First-principles data

formula & system & functional & remark & quadrupole coupling C_Q of ¹⁷O [MHz] \\
\hline
am-InGaZnO$_{4}$ & O atom (bonded to 2 In and 1 Ga; 3.83 Å from the defect) at an O vacancy holding one H (charge -1; as H on metal; the missing O was bonded to 3 In; nearest metals In at 1.9 Å, In at 2.0 Å, In at 2.2 Å, Zn at 3.0 Å and In at 3.1 Å) & LAK on r2SCAN geometries & such values missed their lab check; a learned potential made the glass; it may ionize in a larger cell; metals trap two of the electrons, and in HSE06 such forms are almost never as stable as charge +1 & 5.31 \\